DFT results

We ran HSE06+D3(BJ) on ordered GdInSe2.5S0.5 in Cm, no. 8 and found that its electron band mass is 0.18 m_0.
When ordered ZnSe0.8Te0.2 in Imm2, no. 44 is calculated with TASK, the electron band mass is 0.16 m_0.
When Cs2ThAu2Te4 in C2/m is calculated with r2SCAN, the electron band mass is 0.52 m_0.
We ran r²SCAN+D3(BJ)+SOC on AlGa4Sb6Sc in P3m1, no. 156 and found that its electron band mass is 0.33 m_0.